Si(111) surface with 2/3 ML of H and 1/3 ML of I by HSE06 → χ 4.30 eV